First-principles data

BeNaKBr$_4$ (space group P2$_1$/m, No. 11); r2SCAN+rVV10; mean Bader charge (K): 0.86 e; mean Bader charge (Na): 0.89 e; mean Bader charge (Be): 1.69 e; mean Bader charge (Br): -0.86 e
Sc$_2$N (space group R$\bar{3}$m, No. 166); r2SCAN; mean Bader charge (Sc): 1.38 e; mean Bader charge (N): -2.08 e
Zn$_2$PtMg (space group Pnma, No. 62); r2SCAN; nearest neighbours (Pt–Zn): 2.55 Å; nearest neighbours (Mg–Pt): 2.65 Å
CrW$_3$B$_4$ (space group Imm2, No. 44); r2SCAN; elastic constant (C44): 238 GPa; elastic constant (C55): 226 GPa; elastic constant (C66): 262 GPa